First-principles data

Mn_4 on clean Ti-terminated TiN(111), before reaction with the surface | RPBE (remark: the same calculation in r2SCAN+rVV10 missed its lab check; the slab's magnetism may be an artefact) | energy of the heaped or upright form less the flat-lying form: 1.20 eV
the gas-phase dissociative electron attachment e⁻ + Ir(Me-amd)(cod) → Ir(cod) + Me-amd⁻, Me-amd: N,N'-dimethylacetamidinato, cod: 1,5-cyclooctadiene | ωB97M-V//ωB97X-D3(BJ) (remark: not checked against measurements) | thermochemical threshold at 0 K: 3.15 eV
α-AlF3 (R-3c), Be on Al's site | r2SCAN with HSE06 band edges + a polaron self-interaction correction (remark: this method missed its lab check on levels) | ZPL of the conduction-band-to-defect transition (initial charge state 0): 6.79 eV | relaxation energy E_rel (electron capture, initial charge 0): 2.13 eV | avg. phonon energy (e⁻ capture at q = 0): 64 meV | lower limit on the Huang–Rhys factor for electron capture by a center of charge 0: 33.1 | classical nonradiative multiphonon (NMP) barrier for electron capture in charge state 0: 2.54 eV | full width at half maximum of the emission band at 300 K for electron capture at charge 0: 0.95 eV
amorphous In-Zn oxide (In:Zn = 1:3), O atom (bonded to 1 In and 3 Zn at 1.89 to 2.21 Å), defect-free, quenched sample 2 | LAK on r2SCAN geometries (remark: such values missed their lab check; a learned potential made the glass) | ¹⁷O NMR quadrupolar coupling parameter C_Q: 3.20 MHz
the second intermediate in the aqueous cleavage of the Si-Ge bond of SiH(GeH3)2-GeH3 (a cluster model of SiGe) by F⁻, 3 further explicit waters, etchant at 1 mol/L, associative path; at this point: with the bond broken and a new group on the center | B3LYP-D4/C-PCM | distance between the central Si and the leaving Ge: 3.756 angstrom | new Si–F bond length: 1.675 angstrom | angle between the newly bound group and the leaving group at the reaction center: 172 degrees
gas-phase electron-impact dissociative ionization e + HNO3 → NO2⁺ + OH + 2e, parent molecule: nitric acid | B2GP-PLYP-D3(BJ)//ωB97X-D3(BJ) (remark: this method's mean absolute error is over its lab check's limit) | thermochemical threshold at 0 K: 11.43 eV
Si0.5Ge0.5(100) 2×1 with a single H bonded to each dimer atom, etch step (*Si)SiH3 + H(g) → *Si• + SiH4(g) (H• breaking the last Si-Si back bond; once the site has reacted with 2 H2), Si site, starting bond distances to H/H/H/Si = 1.49/1.49/1.49/2.35 Å, 1.22 nm² cell | r2SCAN+rVV10 (remark: not checked against measurements; one random arrangement of the alloy) | overall reaction energy, separated reactants to separated products: -1.41 eV | energy of the adsorbed products relative to the separated reactants, before desorption: -1.65 eV | energy of the desorbed gaseous product relative to its adsorbed state: 0.24 eV
gas-phase dissociative ionization e⁻ + Sn(NMe2) → Sn + NMe2⁺ + 2 e⁻ | B2GP-PLYP-D3(BJ)//ωB97X-D3(BJ) (remark: not checked against measurements; an atom's spin-orbit lowering may be too small; a ground state's spin is unsure; the ion is taken intact, though it has a lower isomer) | thermochemical threshold at 0 K: 11.42 eV
Mo(110), with half a layer of O in threefold hollows (2×1), recoil ejection of Mo from the surface, kick along the outward normal to the Mo atom, which has 10 Mo-Mo and 1 Mo-O bonds to the surface and lies 1.20 Å below the highest atom, 1.12 nm² cell at 0 K | RPBE on r2SCAN geometries (remark: the same calculation in r2SCAN missed its lab check on differences between elements' cohesive energies) | unrelaxed removal energy of neutral Mo (all atoms fixed): 7.25 eV
gaseous CuF2, name: copper difluoride | ωB97M-V//ωB97X-D3(BJ) | F(2p) character of the hole left by vertical ionisation: 76 % | Cu(3d) character of the hole left by vertical ionisation: 23 % | root-mean-square radius of the orbital emptied on vertical ionisation: 1.6 angstrom
mono-Cl-terminated Ge(100)-(2×1) (one Cl bonded to each dimer atom), etch step H(g) → H (on its neighbour Ge), with the surface's Ge-Ge parted (the first reaction of H• near the Ge-Ge back bond of (*Ge)2GeCl2; once the site has reacted with 1 Cl2), surface unit cell of 1.28 nm² | rev-vdW-DF2//r2SCAN+rVV10 (remark: not checked against measurements; includes the strain of a crowded layer) | ΔE_ads before reaction (negative if bound): -0.07 eV | product energy with respect to the separated reactants: -1.23 eV
arsenic-doped germanium (Fd-3m) with a substitutional dopant concentration of 6.8×10²⁰ cm⁻³ (1.56 at.%), periodic charge-neutral doping, pristine r2SCAN lattice constants, SOC not included, using the L-valley conduction band edge | TASK on r2SCAN geometries (remark: not checked against measurements) | number of delocalised electrons contributed per dopant: 1